{"compound": "I6 Np1 Tl1", "space_group": "C2/m", "method": "r2SCAN+rVV10", "volume [Å³ per atom]": 44}
{"compound": "In2 Ni9 W1", "space_group": "P4/mmm", "method": "r2SCAN", "plasma frequency [eV]": 2.19, "rms Fermi velocity [×10⁵ m/s]": 3.21, "resistivity times mean free path [×10⁻¹⁶ Ω m²]": 35.9, "lowest plasma frequency [eV]": 1.57, "highest plasma frequency [eV]": 2.45, "resistivity times mean free path along best axis [×10⁻¹⁶ Ω m²]": 28.9}
{"compound": "C17H23Cl2N3O2Zn", "space_group": "P1", "method": "r2SCAN+rVV10", "electrons per atom (filled shells, N 2p)": 3.7, "band centre from the valence band top (filled shells, N 2p) [eV]": -3.85, "electrons per atom (filled shells, H 1s)": 0.7, "band centre from the valence band top (filled shells, H 1s) [eV]": -4.80, "electrons per atom (filled shells, Zn 3d)": 10, "band centre from the valence band top (filled shells, Zn 3d) [eV]": -4.45}
{"compound": "Cu1 Gd1 O2", "space_group": "R-3m", "method": "r2SCAN", "gap slope with pressure [meV/GPa]": 1.4, "calculated gap slope with log volume [eV]": -0.17, "calculated least direct gap slope with log volume [eV]": -0.15, "log moment slope with log volume": 0.02, "hydrostatic bulk modulus [GPa]": 120}
{"compound": "La5Ti5O17", "space_group": "Pnnm", "method": "r2SCAN+U", "electrons per atom (filled shells, La 5d)": 1.1, "band centre from the Fermi level (filled shells, La 5d) [eV]": -6.03, "electrons per atom (filled shells, La 4f)": 0.2, "band centre from the Fermi level (filled shells, La 4f) [eV]": -4.86, "electrons per atom (filled shells, Ti 3d)": 1.9, "band centre from the Fermi level (filled shells, Ti 3d) [eV]": -6.10}
{"compound": "Hf3 O12 Sr4 Zr1", "space_group": "P-1", "method": "HSE06", "calculated band gap [eV]": 5.7}
{"compound": "Fe1 Ga1 Ir1", "space_group": "P-62m", "method": "r2SCAN", "permittivity at 633 nm (ε1)": 0.35, "permittivity at 633 nm (ε2)": 26}
{"compound": "Bi1 Br8 K1 Sn2", "space_group": "P2/m", "method": "HSE06", "calculated least direct gap [eV]": 2.57, "calculated band gap with spin-orbit coupling [eV]": 1.63, "calculated least direct gap with spin-orbit coupling [eV]": 1.91}
{"compound": "As6 Ca5 Sn2", "space_group": "Pbam", "method": "r2SCAN+rVV10", "band centre from the valence band top (filled shells, As 4p) [eV]": -2.27}
{"compound": "Mg1 O6 Pr2 Pt1", "space_group": "P2_1/c", "method": "r2SCAN", "remark": "4f levels left out", "energy above hull [meV/atom]": 0.0, "density [g/cm³]": 8.03, "formation energy with spin-orbit coupling [eV/atom]": -2.684}
{"compound": "Hf1 Li2 S1 Se2", "space_group": "Immm", "method": "r2SCAN+SOC", "valence spin splitting [meV]": 0.00, "valence spin splitting coefficient α [eV Å]": 0.00, "conduction spin splitting [meV]": 0.00, "conduction spin splitting coefficient α [eV Å]": 0.00}
{"compound": "Te8 Tl3 U1 Y3", "space_group": "R-3m", "method": "r2SCAN+rVV10", "nearest neighbours (Y–Te) [Å]": 3.08, "nearest neighbours (U–Te) [Å]": 3.09, "nearest neighbours (Tl–Te) [Å]": 3.42}
{"compound": "Rb2BaSnTe4", "space_group": "I-42m", "method": "r2SCAN+rVV10", "nearest neighbours (Sn–Te) [Å]": 2.80, "nearest neighbours (Ba–Te) [Å]": 3.41, "nearest neighbours (Rb–Te) [Å]": 3.55}
{"compound": "Au1 Ge5 Se4", "space_group": "I4/mmm", "method": "r2SCAN", "volume [Å³ per atom]": 21}
{"compound": "Au1 Ba1 La1 S3", "space_group": "Pnma", "method": "r2SCAN+rVV10", "volume [Å³ per atom]": 25}
{"compound": "O24 P6 Sb1 Ti3 V2", "space_group": "R3", "method": "HSE06", "calculated band gap [eV]": 1.6}